* SiGe (space group No. 51), (100) slab, 4.0 Å film, hydrogen-capped: PBE z_max − z_min of the non-H nuclei in the slab 1.941 Å, minimum interatomic distance excluding H atoms 2.350 Å
* Si-I, (110) slab, 7.7 Å film, hydrogen-capped: PBEsol z_max − z_min of the non-H nuclei in the slab 5.730 Å, minimum interatomic distance excluding H atoms 2.343 Å
* tin silicide SnSi5 (space group No. 156), (11-20) slab, 8.0 Å film, hydrogen-capped: PBE z_max − z_min of the non-H nuclei in the slab 6.417 Å, minimum interatomic distance excluding H atoms 2.354 Å
* tin germanide SnGe (space group No. 164), (10-10) slab, 7.4 Å film, hydrogen-capped: PBEsol z_max − z_min of the non-H nuclei in the slab 5.198 Å, minimum interatomic distance excluding H atoms 2.446 Å
* SiSn (space group No. 194), (0001) slab, 20.7 Å film, hydrogen-capped: PBEsol z_max − z_min of the non-H nuclei in the slab 17.81 Å, minimum interatomic distance excluding H atoms 2.342 Å
* SnSiGe2 (space group No. 122), (110) slab, 4.2 Å film, hydrogen-capped: PBE z_max − z_min of the non-H nuclei in the slab 2.183 Å, minimum interatomic distance excluding H atoms 2.407 Å
* diamond-cubic Ge (space group No. 227), (111) slab, 19.5 Å film, hydrogen-capped: LDA z_max − z_min of the non-H nuclei in the slab 16.96 Å, minimum interatomic distance excluding H atoms 2.426 Å
* SnSi2Ge3 (space group Imm2), (010) surface, 12.1 Å film, hydrogen-capped: r2SCAN z_max − z_min of the non-H nuclei in the slab 10.30 Å, minimum interatomic distance excluding H atoms 2.384 Å
* SnSi3 (space group P3m1), (11-20) surface, 8.0 Å film, hydrogen-capped: r2SCAN z_max − z_min of the non-H nuclei in the slab 6.319 Å, minimum interatomic distance excluding H atoms 2.359 Å
* Ge4Si (space group No. 12), (100) slab, 11.5 Å film, hydrogen-capped: PBEsol z_max − z_min of the non-H nuclei in the slab 10.30 Å, minimum interatomic distance excluding H atoms 2.350 Å
* 2H-SiC (space group P63mc), (10-10) surface, 16.1 Å film, hydrogen-capped: PBE z_max − z_min of the non-H nuclei in the slab 14.27 Å, minimum interatomic distance excluding H atoms 1.884 Å
* Ge2Si (space group I-4m2), (100) surface, 8.0 Å film, hydrogen-capped: PBE z_max − z_min of the non-H nuclei in the slab 5.974 Å, minimum interatomic distance excluding H atoms 2.415 Å
* Si3GeSn2 (space group Imm2), (100) surface, 6.2 Å film, hydrogen-capped: PBEsol z_max − z_min of the non-H nuclei in the slab 4.230 Å, minimum interatomic distance excluding H atoms 2.338 Å
* Si2GeSn (space group No. 156), (11-20) slab, 6.2 Å film, hydrogen-capped: PBE z_max − z_min of the non-H nuclei in the slab 4.242 Å, minimum interatomic distance excluding H atoms 2.424 Å